DFT results

Compound & Space group & Method & Density [g/cm³] & Mean distance to the nearest neighbour [Å] & Lattice constant a [Å] & Lattice constant b [Å] & Lattice constant c [Å] & Β of the conventional cell [°] \\
\hline
ordered Zr$_{0.25}$Ti$_{0.75}$CoGe & Cm, no. 8 & r2SCAN & 7.358 & 2.418 & 14.20 & 3.995 & 6.931 & 119.1 \\
RuNi$_3$SiGe & Pm, no. 6 & r2SCAN & 8.788 & 2.309 & 5.600 & 3.650 & 6.986 & 90.07 \\